{"compound": "Nb4V2CN5", "space_group": "P3m1", "system": "neutral O interstitial, 48-atom cell, from the pure elements", "method": "r2SCAN+D3(BJ)-ATM", "defect formation energy [eV]": 3.65}